| crystal | case | theory | calculated minimum direct energy gap [eV] | experiment |
|---|---|---|---|---|
| magnesium monoxide | shear strain of +4.5% between the [001] and [110] directions | PBEsol | 4.431 | unstrained MgO (Fm-3m): band gap 7.7 eV (approximate) |